Simulation summary

Calculations on the (110) surface of Sc2FeIr5B2 (space group P4/mbm) with r²SCAN yield a surface energy of 2.50 J/m2.

Calculations on the (001) surface of WV₄Ti (space group C2/m, monoclinic) with r²SCAN yield a surface energy of 2.57 J/m2.

Calculations on the (20-25) surface of indium triphosphide (space group R-3m, rhombohedral) with RPBE yield a surface energy of 0.25 J/m2.

With r²SCAN, we obtain for the (20-21) surface of Fe₈MnTa₃ (space group P3m1, trigonal) a surface energy of 2.80 J/m2.